Calculated properties

formula; symmetry; system; functional; work function [eV]
La-Mg-Cu compound LaMg4Cu; P-62m; (11-20) face, half a layer of Mg termination above Mg and 2 Mg; r2SCAN meta-GGA; 3.32
(0001) C14 Laves phase Cu3Mg2Si surface; -; 3 Cu termination above Mg; r2SCAN meta-GGA; 4.69
Ba3YIr2O9; P63/mmc; (10-10) surface, ending in 2 Ba (out of Ba2Ir2) over 2 O, 2 O, 2 Ir (out of Ba2Ir2) and 4 O; r2SCAN meta-GGA; 2.55
Pt-Zr-Al compound Pt2ZrAl; P63/mmc; (10-10) face, half a layer of Al termination above Pt2Zr; r2SCAN meta-GGA; 4.01
Sn5Te6 (tin telluride); C2/m; (10-1) face, Sn5Te6 termination above Sn5Te6; r2SCAN+rVV10; 4.72
Ti-Ni compound Ti3Ni4; R-3; (11-20) face, Ti termination above Ni; r2SCAN meta-GGA; 3.84
TaNb3Ru4; P4/mmm; (001) surface, ending in half a plane of Ru over Nb; r2SCAN meta-GGA; 3.86
Ba3Al2Si2 (barium aluminum silicide); Immm; (011) face, half a layer of Ba termination above Ba and Si; r2SCAN meta-GGA; 2.07
SrMg2MnN4 (strontium magnesium manganese nitride); Pmn21; (100) face, half a layer of N termination above Mg; r2SCAN meta-GGA; 3.31
La2Ni2SbAs; P-6m2; (10-11) surface, ending in La over Ni; r2SCAN meta-GGA; 2.25
BaMn3(PO4)3; Imma; (011) surface, ending in half a plane of MnO4 over 2 Mn; r2SCAN meta-GGA; 5.47
EuCu; Pnma; (001) surface, ending in Cu over Eu; r2SCAN meta-GGA; 2.64